Calculated properties

[ωB97M-V//ωB97X-D3(BJ)] the gas-phase dissociation W(C6H6)(CO)2 → W(CO)2 + C6H6 (remark: not checked against measurements): bond dissociation energy at 0 K = 3.55 eV